DFT results

LaY<sub>3</sub>Te<sub>4</sub> in Cmmm, orthorhombic / r²SCAN+rVV10 / closest Y–Te contact distance: 3.04 Å / closest La–Te contact distance: 3.18 Å
LaEuPd<sub>2</sub> in Amm2, orthorhombic / r²SCAN / d<sub>NN</sub>(Pd–Pd): 2.92 Å / closest Eu–Pd contact distance: 3.08 Å / closest La–Pd contact distance: 3.08 Å
Pd<sub>5</sub>Si in Cm, monoclinic / r²SCAN / closest Pd–Si contact distance: 2.33 Å
Na<sub>2</sub>Ga<sub>2</sub>O<sub>2</sub>SeS in Pm, monoclinic / r²SCAN / closest Ga–O contact distance: 1.83 Å / closest Ga–S contact distance: 2.31 Å / closest Na–O contact distance: 2.34 Å / closest Ga–Se contact distance: 2.40 Å
PuSbO<sub>5</sub> in C2/c, monoclinic / r²SCAN / closest Pu–O contact distance: 1.92 Å / closest Sb–O contact distance: 1.93 Å
Cs<sub>2</sub>CaCdAs<sub>2</sub> in P-4m2, tetragonal / r²SCAN+rVV10 / closest Ca–As contact distance: 2.88 Å / closest Cd–As contact distance: 2.88 Å / closest Cs–As contact distance: 3.73 Å
Y4Ru2Zn in R-3m / r²SCAN / closest Y–Ru contact distance: 2.91 Å / closest Y–Zn contact distance: 3.01 Å
Ag<sub>4</sub>TeO<sub>5</sub> in C2/c, monoclinic / r²SCAN / closest Te–O contact distance: 1.90 Å / closest Ag–O contact distance: 2.17 Å
TaCoPd in Cmcm / r²SCAN / closest Ta–Co contact distance: 2.54 Å / closest Co–Pd contact distance: 2.69 Å
TlBaI<sub>3</sub> in R-3, rhombohedral / r²SCAN+rVV10 / closest Ba–I contact distance: 3.41 Å / closest Tl–I contact distance: 3.47 Å
Cs<sub>5</sub>BiH<sub>2</sub> in Cmcm, orthorhombic / r²SCAN+rVV10 / closest Cs–H contact distance: 3.00 Å / closest Cs–Bi contact distance: 3.84 Å
Zn<sub>3</sub>Sb<sub>2</sub>(NH<sub>3</sub>)<sub>12</sub>S<sub>8</sub>·2NH<sub>3</sub> in P-1, triclinic / r²SCAN+rVV10 / closest N–H contact distance: 1.02 Å / closest Zn–N contact distance: 2.01 Å / closest Zn–S contact distance: 2.29 Å / closest Sb–S contact distance: 2.31 Å
BaIr<sub>2</sub>Sn<sub>2</sub> in I4/mmm, tetragonal / r²SCAN / closest Ir–Sn contact distance: 2.62 Å / closest Ba–Sn contact distance: 3.56 Å
BaScPuO<sub>6</sub> in P-31c, trigonal / r²SCAN / closest Pu–O contact distance: 2.00 Å / closest Sc–O contact distance: 2.11 Å / closest Ba–O contact distance: 2.70 Å
Zr<sub>2</sub>Pd<sub>2</sub>CuAuIn<sub>2</sub> in P-4m2, tetragonal / r²SCAN / closest Cu–In contact distance: 2.81 Å / closest Pd–In contact distance: 2.81 Å / closest Zr–Pd contact distance: 2.83 Å / closest Zr–Au contact distance: 2.87 Å
CePaV<sub>2</sub>O<sub>8</sub> in C2, monoclinic / r²SCAN+U / closest V–O contact distance: 1.85 Å / closest Pa–O contact distance: 2.15 Å / closest Ce–O contact distance: 2.26 Å
Ba6Pt3Bi in P21/m / r²SCAN / closest Ba–Pt contact distance: 3.08 Å / closest Ba–Bi contact distance: 3.58 Å
CaPt<sub>2</sub>Al in P6<sub>3</sub>/mmc, hexagonal / r²SCAN / closest Pt–Al contact distance: 2.57 Å / closest Ca–Pt contact distance: 3.03 Å
Ti<sub>2</sub>I<sub>3</sub>Br<sub>3</sub> in Pm, monoclinic / r²SCAN+U+rVV10 / closest Ti–Br contact distance: 2.59 Å / closest Ti–I contact distance: 2.80 Å
HfTi3Sb2 in I4mm / r²SCAN / d<sub>NN</sub>(Ti–Ti): 2.79 Å / closest Ti–Sb contact distance: 2.83 Å / closest Hf–Sb contact distance: 2.84 Å
AcSF in P4/nmm, tetragonal / r²SCAN / closest Ac–F contact distance: 2.67 Å / closest Ac–S contact distance: 3.03 Å
SrHfTiIr<sub>2</sub> in I-4m2, tetragonal / r²SCAN / closest Hf–Ir contact distance: 2.63 Å / closest Ti–Ir contact distance: 2.63 Å / closest Sr–Ir contact distance: 3.38 Å
Y<sub>3</sub>Pd<sub>2</sub>Zn in P-3m1, trigonal / r²SCAN / closest Y–Pd contact distance: 2.98 Å / closest Y–Zn contact distance: 3.05 Å
Na<sub>3</sub>NiCo<sub>3</sub>O<sub>8</sub> in R-3m, rhombohedral / r²SCAN+U / closest Ni–O contact distance: 1.88 Å / closest Co–O contact distance: 1.92 Å / closest Na–O contact distance: 2.32 Å
Er1 Ru2 Si2 in I4/mmm / r²SCAN / closest Ru–Si contact distance: 2.36 Å / closest Er–Ru contact distance: 3.15 Å
Nb2VRu5B2 in P4/mbm / r²SCAN / closest Ru–B contact distance: 2.17 Å / closest V–Ru contact distance: 2.55 Å / closest Nb–B contact distance: 2.63 Å
AmZn3As3 in P63/mmc / r²SCAN / closest Zn–As contact distance: 2.39 Å / closest Am–As contact distance: 2.97 Å
CsK<sub>2</sub>TeF in P4/mmm, tetragonal / r²SCAN+rVV10 / closest K–F contact distance: 2.70 Å / closest Cs–F contact distance: 2.79 Å / closest Cs–Te contact distance: 3.81 Å
Na<sub>2</sub>AgRhO<sub>4</sub> in P2/m, monoclinic / r²SCAN / closest Rh–O contact distance: 2.00 Å / closest Ag–O contact distance: 2.13 Å / closest Na–O contact distance: 2.31 Å
Sr<sub>5</sub>PdAu<sub>2</sub> in I4/mcm, tetragonal / r²SCAN / d<sub>NN</sub>(Au–Au): 2.85 Å / closest Sr–Au contact distance: 3.24 Å / closest Sr–Pd contact distance: 3.45 Å
CaScZn<sub>2</sub> in P4/mmm, tetragonal / r²SCAN / closest Sc–Zn contact distance: 2.86 Å / closest Ca–Zn contact distance: 3.19 Å
PbCd(SeO<sub>4</sub>)<sub>2</sub> in R-3, rhombohedral / r²SCAN / closest Se–O contact distance: 1.65 Å / closest Cd–O contact distance: 2.31 Å / closest Pb–O contact distance: 2.85 Å